Calculated properties

substitutional nitrogen (N_O) near the interface in an amorphous Al2O3-on-InGa3Zn2O8 stack, both layers amorphous, 6.3 Å into the amorphous InGa3Zn2O8 from interface 1, at a site bonded to 1 Ga + 2 In + 1 Zn by r²SCAN (remark: one site in one model; a metastable level in HSE06; the glass itself may hold the carrier; includes a wider rearrangement of the stack; not converged with the cell's size; its depth differs with its charge; the same calculation in HSE06 missed its lab check) -> (+2/+1) charge transition level above the VBM of amorphous InGa3Zn2O8 1.21 eV